Calculated properties

According to GGA-PBEsol, Ac2Ni2I [P-6m2] has a ratio of the highest to the lowest resistivity by direction of 4.55, a phonon-limited resistivity at 300 K along the best direction of 45.68 μΩ cm and a resistivity at 300 K of a square wire 8 nm wide of 61.5 μΩ cm.
At the r2SCAN meta-GGA level, α-BiBO [C2] shows a net magnetic moment of 0.00 μB/atom.
According to r2SCAN meta-GGA, vanadia [Pna21] has a bulk modulus of 33 GPa. When V2O5 (Pmmn) is measured, the bulk modulus is 50 GPa.
According to optB86b-vdW, FrHgSb [P63/mmc] has a net magnetic moment of 0.00 μB/atom.
At the r2SCAN meta-GGA level, Na2ZnTiO4 [P2/c] shows an electronic permittivity of 4.05, a lowest optical vibration at Γ of 101 cm⁻¹, a highest vibration at Γ, with the longitudinal shift of 678 cm⁻¹, a lowest polar vibration of 101 cm⁻¹ and a static birefringence of 5.62.
At the r2SCAN meta-GGA level, TiNbSbO6 [C2] shows a volume of 12.3 Å³/atom.
According to GGA-PBEsol, ZrNi2Zn [P63/mmc] has a net magnetic moment of 0.00 μB/atom.
According to HSE06 hybrid DFT, potassium peroxydisulfate [P-1] has a static dielectric constant of 5.0.
At the r2SCAN meta-GGA level, La2TeF4 [R-3m] shows an electronic permittivity of 4.65, a lowest optical vibration of 75 cm⁻¹ and a highest vibration at Γ, with the longitudinal shift of 421 cm⁻¹.
At the r2SCAN meta-GGA level, KCo2In9 [P6/mmm] shows a density of 7.04 g/cm³, an energy above competing phases of 1 meV/atom, a cohesive energy of 2.77 eV/atom and a states at Fermi level of 0.23 per eV per atom.
At the r2SCAN meta-GGA level, Li4Ba3SrF12 [Im-3m] (remark: without LO-TO splitting) shows a highest zone-center phonon frequency of 460 cm-1.
According to r²SCAN+rVV10, NaLi2PH2 [Pmc21] has a computed band gap of 2.42 eV.
At the isotropic Eliashberg theory in PBEsol level, LaPdHg [P-62m] shows a superconducting temperature by isotropic Eliashberg theory of 0.5 K.
At the scattering in proportion to the density of states in r²SCAN with spin-orbit coupling level, CdUO4 [R-3m] (temperature: 600, doping: 20) shows a Seebeck coefficient with 10²⁰ electrons per cm³ at 600 K, with scattering in proportion to the density of states of -477 μV/K and a Seebeck coefficient with 10²⁰ holes per cm³ at 600 K, with scattering in proportion to the density of states of 364 μV/K.
According to r2SCAN meta-GGA, ScGeH [I41/amd] has a formation energy of -0.63 eV/atom.
According to r2SCAN meta-GGA, Sc3BBi [Pm-3m] has a formation energy of -0.65 eV/atom.
At the r²SCAN+rVV10 level, CsNaHfF6 [F-43m] shows a net magnetic moment of 0.00 μB/atom.
According to HSE06 hybrid DFT, Tl3MoO4(HTeO3)·2H2O [P-1] has a computed band gap of 3.45 eV.
According to r²SCAN+rVV10, ZrO(C4O4) [P1] has a density of 2.85 g/cm³ and a cohesive energy of 6.51 eV/atom.
At the r2SCAN meta-GGA level, Sc2GeO [R-3m] shows a net magnetic moment of 0.00 μB/atom.
At the r2SCAN meta-GGA level, beryllium chromate [I-4] shows a volume of 14.8 Å³/atom.
At the r2SCAN meta-GGA level, SnGeS2 [R3m] shows a computed least direct gap of 1.91 eV.
According to r²SCAN with independent particles and HSE06's gap, where absorption reaches 1 per μm, T2-MgAl2C2 [P-3m1] (remark: by direct transitions alone, 1.34 eV above the indirect gap) has a photon energy at which absorption reaches 1 per μm of 3.84 eV.
According to r²SCAN+rVV10, Cs2AgPdI5 [Pmm2] has a density-of-states mass of the electrons of 0.30 mₑ, an electron mass in the lightest direction of 0.29 mₑ, an electron mass in the heaviest direction of 0.35 mₑ, an electrons' distance to the next band at their edge of 3.53 eV, a density-of-states mass of the holes of 2.72 mₑ and a hole mass in the lightest direction of 1.77 mₑ.
At the r²SCAN, of the electrons alone level, Lu2(CN2)Br4 [C2/m] shows a birefringence of 0.264 and a refractive index of 1.843.
At the r2SCAN meta-GGA level, CsNaLi3Cl5 [Pm] shows a static dielectric constant of 5.7.
At the r2SCAN meta-GGA level, La2NBr [P63/mmc] shows a density of 6.56 g/cm³ and a states at Fermi level of 0.23 per eV per atom.
According to an independent-particle absorption spectrum (r²SCAN, shifted to HSE06's gap), CaMgGe [P4/nmm] (gap: HSE06, wavelength: 1064, thickness: 500) (remark: on HSE06's gap) has an absorption coefficient at 1064 nm of 3.56 per μm, a limiting solar efficiency of a film 500 nm thick of 13.2 %, a refractive index at 1064 nm of 4.07 and a birefringence at 1064 nm of 0.177.
According to r²SCAN+rVV10, cesium magnesium iodide [P63/mmc] has a mean electron effective mass of 0.54 m_e.
According to GGA-PBEsol, TiMo3B4 [Amm2] has a mean linear thermal expansion at 300 K in the full quasi-harmonic approximation by PBEsol of 5.4 10⁻⁶/K and a share of the other modes' expansion at 300 K that stiffening modes cancel, by PBEsol of 0.0 %.
At the r2SCAN meta-GGA level, ZnGa [Pnma] shows a net magnetic moment of 0.00 μB/atom.
At the r2SCAN meta-GGA level, Mn4AsP3 [Pm] (remark: the magnetic order is undecided) shows a net magnetic moment of 0.00 μB/atom.